Simulation summary

[r2SCAN meta-GGA] a-InGaZnO4 (cooling rate 270 K/ps), O atom (bonded to 1 In, 1 Ga and 1 Zn; 3.82 Å from the defect) at an O vacancy (charge +2; the missing O was bonded to 1 In, 1 Ga and 2 Zn; nearest metals In at 2.2 Å, Ga at 2.4 Å, Zn at 2.4 Å, Zn at 2.5 Å and In at 3.6 Å) (remark: not checked against measurements; a learned potential made the glass; without the cell's charged background, about 0.2 eV higher per unit of positive charge; with the core hole its sign may differ): initial-state O 1s binding-energy shift (relative to its element's mean in the defect-free film) = -0.47 eV, initial-state O 1s binding-energy shift (relative to the same atom without the defect) = -0.03 eV